According to LDA, the (110) surface of Co4Ga3Ge (P4/mmm) (8.0 Å film) has a net moment of 0.0 μB per atom.
At the PBEsol level, a Cl-for-S substitution (Cl_S) (site 1 of 3) in La3NiInS7 (No. 173) (1 in 14) (remark: not the ground state) shows a computed gap between filled and empty levels of 0.000 eV.
At the PBEsol level, a (110)-oriented slab of ordered Zr0.5Ti0.5Pd (about 13 Å thick (on the ordered crystal's own axes), with Pt for the outermost Pd) shows a computed band gap of 0.0 eV.
According to r2SCAN+SOC, the (010) Pt6Cu5Al surface (No. 65) (17.6 Å film) (remark: doubtful: it includes the strain energy of another functional's geometry) has a surface energy of 2.0 J/m².
According to LDA, neutral interstitial H (H_i) in Ta3Si2 (No. 127) (30-atom cell, Si-rich) (remark: doubtful: it includes the strain energy of another functional's geometry) has a defect formation energy of -0.2 eV.
At the r2SCAN level, the (11-20) surface of AgAl7 (R-3m) (5.7 Å film) (remark: doubtful) shows a density of states within about 0.2 eV of the Fermi level of 0.416 states/eV per atom.
At the PBEsol level, the (10-11) YMn6Ge6 surface (No. 191) (11.6 Å film) shows a surface energy of 1.8 J/m².
According to WC, the (010) Pt5AgZn6 surface (No. 65) (12.0 Å film) has a computed band gap of 0.0 eV.
At the r2SCAN level, ordered Zr0.25Ti0.75O2 (No. 6) shows a mean distance from Ti to its 6 nearest neighbours of 1.980 Å and a mean distance from Zr to its 6 nearest neighbours of 2.088 Å.
According to BEEF-vdW, Ru2CoNi (Pmmm) has a net moment of 0.3 μB per atom.
According to HSE12s, the (101) Mg2Sc2Ir4B surface (No. 139) (18.7 Å film) (remark: doubtful: it includes the strain energy of another functional's geometry) has a surface energy of 1.7 J/m².
At the PBEsol level, a Zr-for-Hf substitution (Zr_Hf) in HfVMn4 (No. 216) (1 in 4) shows a density of states within about 0.4 eV of the Fermi level of 1.438 states/eV per atom, a spin polarisation near the Fermi level of 7.54 %, a net spin moment of the cell of 8.264 μB and a largest spin moment on one atom of 0.565 μB.
At the LDA level, an In-for-Zn substitution (In_Zn) (6-fold site) in Ti3Zn3N (No. 227) (1 in 12) shows a density of states within about 0.4 eV of the Fermi level of 0.724 states/eV per atom.
At the HSE12 level, the (101) Zr4CuAs surface (No. 124) (8.3 Å film) (remark: doubtful: it includes the strain energy of another functional's geometry) shows a surface energy of 1.7 J/m².
At the HSE06 level, Pb4Sn2S3Se3 (No. 8) (remark: doubtful: it includes the strain energy of another functional's geometry) shows an energy of formation of -0.5 eV per atom.
At the PBEsol level, Lu2AuCu (No. 26) shows an elastic Debye temperature of 188.8 K.
At the HSE06 level, an Al-for-Mg substitution (Al_Mg) in MgHg2Zn2Te5 (No. 119) (1 in 5) shows a computed widest gap near the Fermi level of 0.971 eV and a computed gap between filled and empty levels of 0.000 eV.
According to HSE06, a Sb-for-P substitution (Sb_P) (site 1 of 5) in In5AlP5As (No. 8) (1 in 15) has a computed widest gap near the Fermi level of 1.404 eV and a computed gap between filled and empty levels of 1.404 eV.
At the LDA level, a neutral Ga-on-Ag antisite defect (Ga_Ag) (site 2 of 2) in Ag6ZnGa5 (No. 12) (36-atom cell) shows a density of states within about 0.4 eV of the Fermi level of 0.330 states/eV per atom.
According to r2SCAN, the (11-20) In3Cu2Co2Sb3 surface (No. 156) (6.2 Å film) has a work function of 4.2 eV.
According to N12-SX, a P-for-O substitution (P_O) (site 1 of 3) in InWO4F (No. 12) (1 in 16) has a computed widest gap near the Fermi level of 1.875 eV, a computed gap between filled and empty levels of 1.875 eV, a net spin moment of the cell of 1 μB and a largest spin moment on one atom of 0.355 μB.
According to MACE-MPA-0 (machine-learned potential), Sr3Ca3Zn4Ga2 (P3m1) has an energy of formation of -0.3 eV per atom.
According to PBEsol, the (001) Nb4CrN5 surface (No. 87) (8.6 Å film) has a net moment of 0.3 μB per atom.
At the r2SCAN level, an Au-for-Si substitution (Au_Si) in modified spinel Zn2SiO4 (1 in 4) shows a lattice constant a of 5.745 Å, a lattice constant b of 11.97 Å, a lattice constant c of 8.391 Å, a mean distance from the doped site to its 4 nearest neighbours of 2.048 Å and a change in volume per atom of 4.282 %.
According to rVV10, a freestanding sheet of AsP3 (No. 8) (1 layer) has an energy of formation of 0.2 eV per atom.
At the r2SCAN level, AgTaN2 (No. 122) shows a mean electron mass of 0.42 electron masses.
At the r2SCAN+rVV10 level, a neutral Se vacancy (Vac_Se) (next to 1 V and 2 W) in a sheet of WMoVSe6 (27-atom cell) shows a computed widest gap near the Fermi level of 0.399 eV and a computed gap between filled and empty levels of 0.399 eV.
According to LDA, the (100) surface of Cu3SbTe4 (I-42m) (9.0 Å film) (remark: doubtful: the average over energy may be far from the value at the Fermi level itself, and can even change the other way) has a density of states within about 0.2 eV of the Fermi level of 0.676 states/eV per atom.
According to HISS, the (100) surface of RbAgO2 (Cmcm) (7.0 Å film) has an ionization potential of 5.6 eV.
At the HSE06 level, a Sn-for-Ga substitution (Sn_Ga) (site 1 of 3) in La2Rh3PdGa4 (No. 21) (1 in 12) shows a substitution energy of 0.1 eV.
According to HSE06, Ba4N2ClI (C2/m) has a volume of 30 Å³ per atom.
According to HSE03, the (100) Ti2IrGe2 surface (No. 128) (6.4 Å film) has a work function of 3.9 eV.